DFT results

NpTaO5 in C2/c; r2SCAN shifted to the HSE06 gap; refractive index at 589 nm (at 18° from b): 2.14; refractive index at 589 nm (at 17° from c): 2.15; refractive index at 589 nm (nearly perpendicular to the bc plane): 2.30
CaAg2GaF8 in P2/m; r2SCAN shifted to the HSE06 gap; refractive index at 589 nm (along b): 0.90; refractive index at 589 nm (at 27° from a): 1.51; refractive index at 589 nm (at 31° from c): 1.66